{"compound": "gaseous TeO(OH)", "system": "name: hydroxooxotellurium", "method": "ωB97M-V//ωB97X-D3(BJ)", "Te 5p weight in the excess-electron MO of the relaxed anion [%]": 55, "O 2p weight in the excess-electron MO of the relaxed anion [%]": 41, "contribution from outside the free atoms' occupied shells to the extra electron's orbital in the optimised anion [%]": 4, "r_rms of the extra electron's orbital in the relaxed anion [angstrom]": 1.8}